| compound | symmetry | method | density of states at the Fermi level [per eV per atom] |
|---|---|---|---|
| Sr4Pd5ZnP6 | Immm | r²SCAN | 0.27 |
| ordered Hf0.5Ti0.5Au2 | P4/mmm | r²SCAN | 0.41 |